DFT results

Crystal	Symmetry	System	Method	Bader charge of Ru at the site nearest the fault plane [e]	Nearest-neighbor distance of Ru on the site nearest the fault plane [Å]	net atomic charge of Ru from Bader analysis, far from the fault [e]	dNN(Ru) far from the fault [Å]	Relaxation volume Ω_rel in the bulk-like region distant from the fault [Å^3]
Ir	Fm-3m	Ru on Ir's site at the intrinsic stacking fault on (111)	DFT (r2SCAN)	0.37	2.699	0.38	2.707	-0.8